AuAg2Pd3O6 (P2/m) by DFT-PBEsol => lowest zone-centre optic mode frequency (negative when imaginary) 80.61 cm⁻¹
TiGe3C4 (P3m1) by DFT (r2SCAN) => volume per atom 12.3 Å3/atom